We ran HSE06 on r2SCAN+rVV10 geometries on a free-standing (100) film of 8 cation layers cut from polar orthorhombic (Pca21) ZrO2 (polar axis c, with 2 H2O taken up on each face per 26 Å² cell) (remark: not checked against measurements; sensitive to the arrangement of H) and found that its absolute vacuum-level difference between the two surfaces is 0.00 eV and its ionisation potential shift relative to the clean slab (measured from the bulk valence band maximum, averaged over the two faces) is -1.51 eV.
We ran r²SCAN on Er-doped m-ZrO2 (P21/c), 6.25 cat% Er, with 1.56% compensating O vacancies (clamped to the polar phase's (001) plane at +2% biaxial strain, in its own lowest orientation, one quasi-random Zr30Er2O63 cell) (remark: not checked against measurements; 4f levels left out) and found that its calculated VBM–CBM gap (counting any defect levels) is 4.06 eV.
When a perovskite SrTiO3 supercell of 8 formula units with 2 O replaced by N and another 1 O removed (lowest arrangement found, stress-free, space group Pm) is calculated with HSE06 on r2SCAN+rVV10 geometries (remark: not checked against measurements), the calculated VBM–CBM gap is 2.70 eV.
When a freestanding rutile-type TiO2 (P42/mnm) nanosheet with (101) faces and a thickness of 6 cation layers (2×1 cell, with 2 × (O added as a peroxide) on each face per 50 Å² cell) is calculated with r2SCAN+rVV10 (remark: not checked against measurements; these methods wrongly put other TiO2 phases below rutile), the formation energy from bulk rutile (P42/mnm) and free O2 molecules at 0 K is 414.2 meV per cation.
We ran r2SCAN-D4//ωB97X-D3(BJ) on the gas-phase dissociation AlMeBr → AlMe + Br (remark: not checked against measurements) and found that its BDE at 0 K is 3.30 eV.
When an isolated pair of neutral Cr and Fe atoms (lowest electronic state found, spin-unrestricted) is calculated with scalar-relativistic r2SCAN (remark: spin-contaminated, so the true ground state's may differ), the N↑ − N↓ at 0.25 Å separation is 0.00, the N↑ − N↓ at 0.3 Å separation is 0.00, the N↑ − N↓ at 1.6 Å separation is 2, the N↑ − N↓ at 1.8 Å separation is 2 and the N↑ − N↓ at 2 Å separation is 2.
When a Ru(01-19) slab [P63/mmc] (unreconstructed, vicinal to (0001)) is calculated with r2SCAN+rVV10 on rescaled PBEsol geometries (remark: not checked against measurements), the electron work function is 4.84 eV. In experiments on Ru (hcp, P63/mmc), the work function is 4.52 eV (photoelectric).
When an O atom (bonded to 2 In and 1 Ga; 3.15 Å from the defect) at interstitial H (charge -1; as H on metal; nearest metals Zn at 1.8 Å, In at 1.9 Å, Ga at 2.9 Å, Zn at 3.1 Å and In at 3.1 Å) in amorphous mixed oxide of indium, gallium and zinc in the atomic proportions 3:2:1 is calculated with r²SCAN (remark: not checked against measurements; a learned potential made the glass; usually not the lowest form at this charge; without the cell's charged background, about 0.2 eV higher per unit of positive charge; with the core hole its sign may differ), the initial-state O 1s core-level binding energy shift relative to the O average in the defect-free film is 0.16 eV and the initial-state O 1s core-level binding energy shift relative to the same atom in the defect-free structure is 0.03 eV.
We ran PBEsol at r2SCAN's lattice on Zr on Hf's site next to interstitial H in monoclinic HfO2 [P21/c] (charge +1, C1 symmetry, local vibrational mode: the 2nd highest of 2, a bend or wag of H across its bond to O) and found that its harmonic frequency ω is 926 cm⁻¹.
When the (B_Si–Vac_N) defect complex in beta-Si3N4 (charge 0, on the N site with 3 Si at 1.73 Å, atom: Si with 3 N at 1.75 to 1.76 Å, 1.6 Å from the defect) is calculated with HSE06 ΔSCF on r2SCAN geometries (remark: such values missed their lab check; the frozen core may make Si's shifts 10 to 20% too large), the Si 2p core-electron binding energy shift (ΔCEBE) relative to the pristine lattice is -0.32 eV.
When the reaction Mo(CO)6 → Mo(CO)5* + CO at a full inhibitor layer of trichloro(propyl)silane (bound by Si(nPr)Cl3 + H* → SiC3H7Cl2* + HCl; 2.7 per nm²) on amorphous Al2O3 with 7.2 OH per nm² (1.11 nm² cell) is calculated with r2SCAN+rVV10 (remark: not checked against measurements; one patch of a glass that a learned potential made; the slab has a lower form), the reaction energy to the adsorbed products, relative to the separated reactants is 2.43 eV and the reaction energy to the fully separated products, referenced to the separated reactants is 2.59 eV.
We ran r²SCAN on the (S_N–Vac_N) defect complex in GaN (in the lowest form on its migration path) (remark: the pair may not be bound; a rival form or path lies close; not checked against measurements) and found that its relaxation volume (charge state +2, electron reservoir at the VBM) is 12.6 Å³ and its relaxation volume in charge state +2 with the Fermi level at the conduction band minimum is 24.0 Å³.
We ran scalar-relativistic r2SCAN on the isolated neutral S–Cu diatomic system (lowest electronic state found, spin-unrestricted) and found that its N↑ − N↓ at 1.1 Å separation is 1, its N↑ − N↓ at 1.2 Å separation is 1, its N↑ − N↓ at 1.3 Å separation is 1, its N↑ − N↓ at 1.4 Å separation is 1, its N↑ − N↓ at 1.5 Å separation is 1 and its N↑ − N↓ at 1.6 Å separation is 1.
We ran transition-state theory on r2SCAN+rVV10 (no better than guessing on published processes) on the initial uptake of tetrakis(dimethylamido)molybdenum after the inhibitor bis(dimethylamino)dimethylsilane (100 Pa; a full layer wherever it stays) on W(110) (bare) against a-Si3N4 terminated by NH2 at 4.3 per nm² and NH at 4.3 per nm² (precursor at 10 Pa) (remark: this method missed its lab check on sticking probabilities; first steps on ideal surfaces, not a film's selectivity; one patch of a glass that a learned potential made; the reference surface relaxed to a lower form; the slab has a lower form; this approach missed its lab check on selectivity; uptake on W(110) may be too high) and found that its log10 of the relative uptake rate on W(110) versus Si3N4 at 150 °C is -15.7, its log10 of the relative uptake rate on W(110) versus Si3N4 at 250 °C is -13.3 and its log10 of the relative uptake rate on W(110) versus Si3N4 at 350 °C is -11.7.
When a Bi_Ga center in ZnInGaO4 [R3m] is calculated with HSE, the PL band width W(300 K) for hole capture by the 0 state is 0.58 eV.
We ran binary-encounter-Bethe (BEB) theory on Hartree-Fock orbitals with an ωB97M-V threshold on gaseous RuCl(OH) (name: chloro(hydroxo)ruthenium) (remark: not checked against measurements; Hartree-Fock's electronic state may differ from DFT's) and found that its total electron impact ionisation cross-section at 70 eV is 9.42 Å², its total electron impact ionisation cross-section at 100 eV is 9.36 Å², its total electron impact ionisation cross-section at 200 eV is 7.71 Å², its total electron impact ionisation cross-section at 500 eV is 4.68 Å² and its total electron impact ionisation cross-section at 1000 eV is 2.88 Å².
We ran r²SCAN on an O atom (bonded to 2 Ga and 1 Zn; 1.50 Å from the defect) at interstitial H (charge +1; as a hydroxyl; nearest metals Zn at 2.5 Å, Zn at 2.5 Å, In at 2.5 Å, Ga at 2.8 Å and Ga at 2.8 Å) in amorphous In-Ga-Zn oxide (In:Ga:Zn = 4:2:3) (remark: such values missed their lab check; a learned potential made the glass) and found that its ¹⁷O C_Q is 3.88 MHz and its asymmetry ηQ of the quadrupole coupling tensor is 0.89.
We ran PBE0-D3(BJ) on gaseous Nb(NtBu)(OMe)3 and found that its dipole moment is 1.77 D, its HOMO level is -7.12 eV, its calculated HOMO–LUMO gap is 6.79 eV, its ZPE is 660.9 kJ/mol, its standard molar entropy S°_m(298 K) is 568 J/(mol K) and its harmonic wavenumber of the most intense infrared absorption is 1161 cm⁻¹.
We ran scalar-relativistic r2SCAN on an isolated pair of neutral Fe and Nb atoms (lowest electronic state found, positive if the Nb end is positive) and found that its μ(R = 0.25 Å) is 1.59 D, its μ(R = 0.3 Å) is 4.40 D, its μ(R = 0.35 Å) is 3.42 D, its μ(R = 0.4 Å) is 1.83 D, its μ(R = 0.45 Å) is 0.68 D and its μ(R = 0.5 Å) is -0.10 D.
We ran HSE06 on r2SCAN geometries on a single interstitial Mo atom in a-Ga2O3 (mean over cells' lowest sites) (remark: not checked against measurements; a learned potential made the glass; charge or spin leaves the guest in some cells; an electronic state is unsure; a charge between them is left out, as it didn't stay on the guest) and found that its (0/+3) CTL above the VBM is 3.38 eV.
When cyclo[CH(SiI3)CHCHCHCH]/TaSi2(10-12) adsorption system (Si-terminated surface) is calculated with rev-vdW-DF2, the change in zero-point energy upon adsorption is 0.01 eV, the Bader charge on the adsorbate (net) is -1.34 e, the work-function difference between the surface with and without the adsorbate, one adsorbate per 1.53 nm² is -0.24 eV and the ω_max of the adsorbate (harmonic) is 3112 cm⁻¹.
When an O atom (bonded to 1 Ga and 2 Zn; 2.67 Å from the defect) at interstitial H (charge -1; as a hydroxyl; nearest metals Zn at 2.4 Å, Zn at 2.5 Å, Zn at 2.6 Å, Ga at 2.6 Å and Zn at 3.0 Å) in amorphous mixed oxide of indium, gallium and zinc in the atomic proportions 1:3:6 is calculated with r²SCAN (remark: not checked against measurements; a learned potential made the glass; metals trap two of the electrons, and in HSE06 such forms are almost never as stable as charge +1; includes a lasting rearrangement of the glass; without the cell's charged background, about 0.2 eV higher per unit of positive charge; with the core hole its sign may differ), the initial-state O 1s core-level binding energy shift relative to the O average in the defect-free film is -0.40 eV and the initial-state O 1s core-level binding energy shift relative to the same atom in the defect-free structure is 0.21 eV.
When the gas-phase reaction WF6(NHMe2) → WF6 + HNMe2 is calculated with a collision-limit estimate on CCSD(T)//PBE0-D3(BJ) (remark: not checked against measurements; at the collision or kT/h limit), the upper limit of log10 k∞ (k∞ in s⁻¹) at 300 °C is 13.1.
We ran binary-encounter-Bethe (BEB) theory on Hartree-Fock orbitals with an ωB97M-V threshold on gaseous La(OMe)2 (name: dimethoxolanthanum) (remark: not checked against measurements; Hartree-Fock's electronic state may differ from DFT's) and found that its total electron impact ionisation cross-section at 8 eV is 2.42 Å², its total electron impact ionisation cross-section at 10 eV is 3.38 Å², its total electron impact ionisation cross-section at 12 eV is 4.17 Å², its total electron impact ionisation cross-section at 15 eV is 5.58 Å², its total electron impact ionisation cross-section at 20 eV is 8.07 Å² and its total electron impact ionisation cross-section at 30 eV is 11.5 Å².